Calculated properties

an O vacancy in amorphous InGaZnO4, 168-atom sample no. 1 by r2SCAN + transition-state theory (remark: a learned potential made the glass; not checked against measurements) => activation energy of the defect's diffusivity (charge +2, 100 to 400 °C) 1.57 eV, log10 of the diffusivity's Arrhenius prefactor in cm²/s (charge +2, 100 to 400 °C) -1.5